Simulation summary

Compound	System	Functional	Remark	Defect-induced Si 2p BE shift in the initial-state approximation (one atom, 0.0 Å from the defect center) [eV]	Defect-induced chemical shift of the oxygen 1s binding energy (initial state, one atom, lower-valued of 2 environments at 1.5 Å from the defect centre) [eV]	Initial-state contribution to the defect-induced O 1s binding-energy shift ΔEB of an individual atom 1.5 Å from the defect center (algebraically higher of 2 distinct shifts at that distance) [eV]	Defect-induced O 1s BE shift in the initial-state approximation (one atom, 1.6 Å from the defect center) [eV]	Defect-induced chemical shift of the silicon 2p binding energy (initial state, one atom, lower-valued of 2 environments at 3.1 Å from the defect centre) [eV]	Initial-state contribution to the defect-induced Si 2p binding-energy shift ΔEB of an individual atom 3.1 Å from the defect center (algebraically higher of 2 distinct shifts at that distance) [eV]
nitrided Si(110)/SiO2 stack	Si dangling bond (backed by three O) (charge +1; 5.7 Å into the amorphous SiO2 from the interface; nearest its centre are Si at 0.0 Å, O at 1.5 Å and O at 1.5 Å) in a stack	PBEsol on HSE06 geometries	atoms' shifts narrowly missed their lab check; one small model of the interface	2.99	2.15	2.24	2.33	1.11	1.17